A Zr atom (in C6H18N3Zr; bonded to 3 N, and to 2 O of the surface) of the adsorbed product of the step O-H* + Zr(NMe2)4 → O-Zr(NMe2)3* + HNMe2 on ZrO₂(1̄11) (monoclinic, hydroxylated, bridging OH at 4.5 nm⁻²) (areal coverage of 0.75 per square nanometer) was studied in PBEsol ΔSCF on r2SCAN+rVV10 geometries (remark: not checked against measurements; the product may have lower forms; less sure for a transition metal in a compound), where its core-level Zr 3d5/2 binding-energy shift (relative to Zr bonded to 4 N in gaseous Zr(NMe2)4) equals 0.06 eV.
Within LAK + Boltzmann transport with a constant mean free path, MgRh₆As₄ in P6̄m2 (after r2SCAN structural relaxation) (remark: not checked against measurements) is found to have a transverse orbital magnetoresistance Δρ/ρ (averaged over three axes, with field times mean free path at 100 T nm) of 3.3 %, a transverse orbital magnetoresistance Δρ/ρ (averaged over three axes, with field times mean free path at 1000 T nm) of 78 %, a longitudinal orbital magnetoresistance Δρ/ρ (averaged over three axes, with field times mean free path at 100 T nm) of 2.0 % and a longitudinal orbital magnetoresistance Δρ/ρ (averaged over three axes, with field times mean free path at 1000 T nm) of 26 %.
RuO₄ on amorphous SiO₂ with 4.1 Si-CH₃ groups/nm² (intact molecule, surface coverage 0.69 nm^-2) was studied in rev-vdW-DF2//r2SCAN+rVV10 (remark: not checked against measurements; one small patch, and a learned potential made the glass; at best metastable, as a reacted form is lower in r2SCAN+rVV10), where its adsorption energy (negative if bound) equals -0.43 eV.
the gas-phase dissociation ZrOCl⁻ → ZrCl + O⁻ was studied in ωB97M-V//ωB97X-D3(BJ) (remark: not checked against measurements; unsure, as CCSD(T) disagrees; spin-contaminated; a ground state's spin is unsure), where its dissociation energy at 0 K equals 7.86 eV.